{"formula": "PdZn3(100) surface", "sg": "I4/mmm, tetragonal", "case": "5.5 Å slab", "xc": "optB88-vdW", "remark": "doubtful: it includes the strain energy of another functional's geometry", "surface formation energy [J/m^2]": 1.29}
{"formula": "La2RuFeSi4(010) surface", "sg": "Amm2, orthorhombic", "case": "4.2 Å slab", "xc": "PBEsol+DMFT", "largest local d moment surviving at long times in the paramagnet [μ_B]": 0.663, "maximum instantaneous local moment of a d shell [μ_B]": 1.829, "mass enhancement factor": 1.325}
{"formula": "CaCo3B2", "sg": "P6/mmm, hexagonal", "case": "Lu_{Ca}, 1 in every 6 substituted", "xc": "HSE06", "ΔE_sub [eV]": -1.08}
{"formula": "Y2GaTe", "sg": "R-3m, rhombohedral", "xc": "PET-OMAD-S (machine-learned potential)", "G_VRH [GPa]": 29.41, "modulus of elasticity (Hill average) [GPa]": 76.24, "elastic constant C11 [GPa]": 96.81, "elastic constant C12 [GPa]": 38.01, "elastic constant C13 [GPa]": 48.85, "elastic constant C33 [GPa]": 97.04}
{"formula": "fluorite-type PtSn2", "case": "Be_{Pt}, 1 in every 8 substituted", "xc": "PBEsol", "average DOS within approximately ±0.4 eV of the Fermi level [states/eV per atom]": 0.375}
{"formula": "MnFe2Al", "sg": "I4/mmm, tetragonal", "case": "Sn_{Mn}, 1 in every 8 substituted", "xc": "r2SCAN", "remark": "doubtful: it includes the strain energy of another functional's geometry", "ΔE_sub [eV]": 1.14}
{"formula": "HfTiGe", "sg": "P31m, trigonal", "case": "neutral V_{Ge} (next to 6 Hf and 3 Ti), relative to the pure elements, supercell of 27 atoms", "xc": "PBEsol", "defect formation enthalpy ΔHf [eV]": 4.34}
{"formula": "ZrTaRu(100) surface", "sg": "I4mm, tetragonal", "case": "11.1 Å slab", "xc": "LDA", "work function [eV]": 3.47}
{"formula": "Ca2ZrSnN4", "sg": "P2/m, monoclinic", "case": "neutral V_{Ca} (site 1 of 2), 32-atom simulation cell", "xc": "r2SCAN+D3(BJ)-ATM", "remark": "doubtful: the moment doesn't fit the electron count, so bands are partly filled on this k-mesh", "net spin magnetization integrated over the cell [μ_B]": 1.778, "largest local spin magnetic moment μ_spin [μ_B]": 0.288}
{"formula": "Cs2FeF4", "sg": "I4/mmm", "xc": "r2SCAN", "largest local spin magnetic moment μ_spin [μ_B]": 3.530}
{"formula": "Al6PAs5(100) surface", "sg": "C2, monoclinic", "case": "6.0 Å slab", "xc": "HISS", "calculated band gap [eV]": 1.28}
{"formula": "MgCd5Te6", "sg": "P2, monoclinic", "case": "In_{Cd} (site 3 of 3), 1 in every 10 substituted", "xc": "mBEEF", "calculated largest spacing between adjacent energy levels near the Fermi level [eV]": 0.972, "calculated energy of the lowest unoccupied state relative to the highest occupied state [eV]": 0.000}